Q: What does rev-vdW-DF2 give for a ferromagnetic Ni(111) slab with one Si-for-Ni substitution 2.0 Å below the surface?
A: The Si height above the topmost atoms of the clean surface is -1.98 Å, the Si displacement from the ideal lattice site is 0.01 Å, the shortest d(Si–Ni) is 2.43 Å, the Bader charge on Si is 0.54 e, the change in the slab's magnetic moment is -2.9 μB and the largest host-lattice atomic displacement u_max is 0.02 Å.

Task: estimate the rev-vdW-DF2 result for the TS for inward diffusion of Si at Ta(110) (1.6 Si atoms/nm², between its most stable site on the surface and that 2.15 to 4.3 Å deep) (remark: the saddle leads to a state with a displaced host atom).
Answer: Si height above the topmost atoms of the clean surface -2.54 Å, shortest d(Si–Ta) 2.28 Å and Bader charge on Si -0.87 e

Task: estimate the rev-vdW-DF2 result for the Si_Rh defect 4.3 Å beneath the Al/Rh-terminated (110) surface of RhAl.
Answer: Si height above the topmost atoms of the clean surface -4.11 Å, Si displacement from the ideal lattice site 0.22 Å, shortest d(Si–Al) 2.61 Å, shortest d(Si–Rh) 2.72 Å, Bader charge on Si -0.81 e and largest host-lattice atomic displacement u_max 0.18 Å

Q: What does rev-vdW-DF2 give for a substitutional Si atom in the top layer of Mo(100)?
A: The Si height above the topmost atoms of the clean surface is -0.09 Å, the Si displacement from the ideal lattice site is 0.24 Å, the shortest d(Si–Mo) is 2.63 Å, the Bader charge on Si is -0.49 e and the largest host-lattice atomic displacement u_max is 0.24 Å.

Task: estimate the rev-vdW-DF2 result for one silicon atom incorporated at the cobalt lattice site 0.7 Å below the CoSi2 (111) surface terminated by silicon.
Answer: Si height above the topmost atoms of the clean surface -0.14 Å, Si displacement from the ideal lattice site 0.55 Å, distance between Si and its nearest Si neighbour 2.40 Å, Bader charge on Si -0.36 e and largest host-lattice atomic displacement u_max 0.26 Å

Task: estimate the rev-vdW-DF2 result for Si in place of one Al atom in the top plane of the Al/Ni-terminated NiAl(110) surface.
Answer: Si height above the topmost atoms of the clean surface -0.12 Å, Si displacement from the ideal lattice site 0.12 Å, shortest d(Si–Ni) 2.41 Å, shortest d(Si–Al) 2.89 Å, Bader charge on Si 0.07 e and largest host-lattice atomic displacement u_max 0.09 Å

Q: What does rev-vdW-DF2 give for the Si_Sc defect 4.9 Å beneath the Al/Sc-terminated (111) surface of Al3Sc?
A: The Si height above the topmost atoms of the clean surface is -4.52 Å, the Si displacement from the ideal lattice site is 0.41 Å, the shortest d(Si–Al) is 2.61 Å, the Bader charge on Si is -1.25 e and the largest host-lattice atomic displacement u_max is 0.08 Å.

Q: What does rev-vdW-DF2 give for Si in place of one Rh atom 0.8 Å below the Si-terminated MnP-type RhSi(011) surface (axis convention b < a < c) (remark: metastable, as a structure with a displaced host atom lies lower)?
A: The Si height above the topmost atoms of the clean surface is -0.85 Å, the Si displacement from the ideal lattice site is 0.29 Å, the distance between Si and its nearest Si neighbour is 2.47 Å, the shortest d(Si–Rh) is 2.63 Å, the Bader charge on Si is 0.19 e and the largest host-lattice atomic displacement u_max is 0.42 Å.

Q: What does rev-vdW-DF2 give for one silicon atom incorporated at the niobium lattice site 0.7 Å below the NbSi2 (10-12) surface terminated by silicon (remark: metastable, as a structure with a displaced host atom lies lower)?
A: The Si height above the topmost atoms of the clean surface is -0.82 Å, the Si displacement from the ideal lattice site is 0.48 Å, the distance between Si and its nearest Si neighbour is 2.51 Å, the shortest d(Si–Nb) is 2.91 Å, the Bader charge on Si is -0.01 e and the largest host-lattice atomic displacement u_max is 0.95 Å.

Q: What does rev-vdW-DF2 give for Si in place of one Ti atom 5.1 Å below the Si/Ti-terminated Ti5Si3(0001) surface (silicon relaxes away from the ideal site)?
A: The Si height above the topmost atoms of the clean surface is -4.27 Å, the Si displacement from the ideal lattice site is 1.47 Å, the shortest d(Si–Ti) is 2.51 Å, the distance between Si and its nearest Si neighbour is 2.62 Å, the Bader charge on Si is -0.91 e and the largest host-lattice atomic displacement u_max is 0.35 Å.

Task: estimate the rev-vdW-DF2 result for Si in place of one Ti atom 4.7 Å below the Si-terminated C54-TiSi2(111) surface (unit cell with a < b < c) (remark: the clean surface is partly reconstructed).
Answer: Si height above the topmost atoms of the clean surface -4.98 Å, Si displacement from the ideal lattice site 0.49 Å, distance between Si and its nearest Si neighbour 2.42 Å, shortest d(Si–Ti) 2.77 Å, Bader charge on Si -0.07 e and largest host-lattice atomic displacement u_max 0.23 Å

Task: estimate the rev-vdW-DF2 result for Si substituting for one Ru atom at a depth of 1.3 Å in Al-terminated RuAl(100).
Answer: Si height above the topmost atoms of the clean surface -1.64 Å, Si displacement from the ideal lattice site 0.39 Å, shortest d(Si–Ru) 2.49 Å, shortest d(Si–Al) 2.59 Å, Bader charge on Si -0.80 e and largest host-lattice atomic displacement u_max 0.17 Å